{"compound": "HfSe3", "space_group": "P2_1/m", "method": "r2SCAN+rVV10 and r2SCAN", "frequency of the strongest IR mode [cm-1]": 155, "integrated intensity of the strongest infrared absorption band [km/mol]": 300, "sum of IR intensities [km/mol]": 454, "frequency of the highest polar LO mode [cm-1]": 294}